According to HSE06-D3(BJ)//r2SCAN+rVV10 with a ωB97M-V cluster correction, the reaction O-H* + TiCp(NMe2)3 → O-Ti(C5H5)(NMe2)2* + HNMe2 (first ligand exchange) on α-cristobalite SiO2(101) surface with 4.9 single silanol groups/nm² (1.63 nm² supercell) (remark: r2SCAN+rVV10 missed its lab check on barriers; a barrierless path may exist; a higher saddle may lie on the way; the saddle covers only a later part of the step) has an E_act, referenced to the start of the path of 0.25 eV and a TS energy relative to isolated reactants of -1.10 eV.